{"compound": "bare (110)-oriented molybdenum surface", "system": "C atom (bonded to 3 F and C; C-F 1.33 to 1.38 Å, C-C 1.50 Å) of intact adsorbed hexafluoroacetylacetone (enol), coverage 0.89 per nm²", "method": "RPBE ΔSCF on r²SCAN+rVV10 geometries", "remark": "its lab check passed, but had no case like this", "Fermi-referenced C 1s XPS binding energy calibrated to a single measured peak [eV]": 291.62}
{"compound": "hydrogen-passivated Si0.5Ge0.5(100)-2×1 surface (one H on each dimer atom)", "system": "C atom (in C6H18N3Sn; bonded to 3 H and N; one of 6 alike) of reacted Sn(NMe2)4 (split into C6H18N3Sn (on Ge) and C2H6N (on Si)), coverage 0.82 per nm²", "method": "PBEsol ΔSCF on r²SCAN+rVV10 geometries", "remark": "its lab check passed, but had no case like this; one random arrangement of the alloy; other products may be lower", "C 1s XPS peak position on a binding-energy scale zeroed at the adsorbate-free surface's vacuum level and calibrated with one measured line [eV]": 289.79}
{"compound": "hydroxylated monoclinic HfO2(-111), with 2.3 terminal OH and 2.3 bridging OH per nm²", "system": "C atom (in C7H9Ru; bonded to 2 H and 2 C) of the adsorbed product of the step O-H* + Ru(EtCp)2 → O-Ru(EtCp)* + EtCpH, coverage 0.76 per nm²", "method": "r²SCAN ΔSCF on r²SCAN+rVV10 geometries", "remark": "its lab check passed, but had no case like this; the product may have lower forms", "C 1s XPS peak position on a binding-energy scale zeroed at the adsorbate-free surface's vacuum level and calibrated with one measured line [eV]": 290.27}
{"compound": "bare AlN(10-10)", "system": "C atom (in CF; bonded to F, and to N and Al of the surface) of reacted CF2 (split into CF (on Al and N) and F (on Al)), coverage 1.08 per nm²", "method": "HSE06 ΔSCF on r²SCAN+rVV10 geometries", "remark": "its lab check passed, but had no case like this; other products may be lower; less sure, as electrons probably drifted into a level that the hole pulls down", "C 1s XPS peak position on a binding-energy scale zeroed at the adsorbate-free surface's vacuum level and calibrated with one measured line [eV]": 292.18}
{"compound": "SiO2 (amorphous, Si-CH3 coverage 4.1 nm⁻²)", "system": "C atom (in a molecule with no bond to the surface; bonded to 3 H and C) of intact adsorbed BuPO3H2, coverage 0.69 per nm²", "method": "r²SCAN ΔSCF on r²SCAN+rVV10 geometries", "remark": "its lab check passed, but had no case like this; one small patch, and a learned potential made the glass", "C 1s XPS peak position on a binding-energy scale zeroed at the adsorbate-free surface's vacuum level and calibrated with one measured line [eV]": 289.60}
{"compound": "bare (111)-oriented copper surface", "system": "C atom (bonded to 2 F and C, and to Cu of the surface; one of 2 alike) of intact adsorbed C2F4, coverage 1.14 per nm²", "method": "PBEsol ΔSCF on r²SCAN+rVV10 geometries", "remark": "its lab check passed, but had no case like this", "Fermi-referenced C 1s XPS binding energy calibrated to a single measured peak [eV]": 286.93}
{"compound": "Ru(0001), with a full layer of H in fcc hollows", "system": "C atom (in C6H12; bonded to 3 H and C; one of 2 alike) of reacted 3-hexyne (turned into C6H11 (with H from the slab, on H and Ru)), coverage 0.99 per nm²", "method": "PBEsol ΔSCF on r²SCAN+rVV10 geometries", "remark": "its lab check passed, but had no case like this; other products may be lower", "Fermi-referenced C 1s XPS binding energy calibrated to a single measured peak [eV]": 284.28}
{"compound": "Ir(111), with a quarter layer of O in fcc hollows (2×2)", "system": "C atom (in C4H10Al; bonded to 3 H and C; one of 2 alike) of reacted AlEt3 (split into C4H10Al (on Ir and O) and C2H5 (on O)), coverage 0.98 per nm²", "method": "PBEsol ΔSCF on r²SCAN+rVV10 geometries", "remark": "its lab check passed, but had no case like this; other products may be lower", "Fermi-referenced C 1s XPS binding energy calibrated to a single measured peak [eV]": 283.98}
{"compound": "a-InGaZnO4 with OH coverage of 6.9 nm⁻²", "system": "C atom (in C4H10Al; bonded to 2 H, C and Al; C-C 1.54 Å, C-Al 2.01 Å) of reacted AlEt3 (split into C4H10Al (on O) and C2H5 (on Ga)), coverage 0.86 per nm²", "method": "PBEsol ΔSCF on r²SCAN+rVV10 geometries", "remark": "its lab check passed, but had no case like this; one small patch, and a learned potential made the glass; the surface is metastable, as it has a lower form; other products may be lower", "C 1s XPS peak position on a binding-energy scale zeroed at the adsorbate-free surface's vacuum level and calibrated with one measured line [eV]": 288.37}
{"compound": "gaseous butanal", "system": "C atom (bonded to 2 H and 2 C; C-C 1.52 Å), isolated molecule", "method": "PBEsol ΔSCF on r²SCAN+rVV10 geometries", "C 1s photoelectron peak position on a vacuum-referenced binding-energy scale calibrated with one experimental line [eV]": 290.93, "C 1s CLS relative to C coordinated to 4 H in an isolated CH4 molecule [eV]": 0.09}
{"compound": "bare Rh(111)", "system": "C atom (bonded to H, 2 C and Ru; C-C 1.45 to 1.46 Å, C-Ru 2.09 Å) of intact adsorbed Ru(EtCp)2, coverage 1.01 per nm²", "method": "r²SCAN ΔSCF on r²SCAN+rVV10 geometries", "remark": "its lab check passed, but had no case like this; partly dissociated, with a bond stretched by over 18%", "Fermi-referenced C 1s XPS binding energy calibrated to a single measured peak [eV]": 284.08}
{"compound": "bare TiN(100)", "system": "C atom (in C4F5; bonded to 2 C and F) of reacted hexafluorobutadiene (split into C4F5 (on Ti) and F (on Ti)), coverage 0.86 per nm²", "method": "r²SCAN ΔSCF on r²SCAN+rVV10 geometries", "remark": "its lab check passed, but had no case like this; other products may be lower", "Fermi-referenced C 1s XPS binding energy calibrated to a single measured peak [eV]": 287.42}